{"compound": "TiSiGe(001) surface", "space_group": "No. 13", "system": "thickness t = 8.4 Å", "method": "revPBE", "work function [eV]": 3.64}
{"compound": "tetragonal WSi2", "space_group": "I4/mmm", "system": "(110) surface, 9.1 Å film", "method": "DFT-PBE", "γ_surf [J/m2]": 2.25}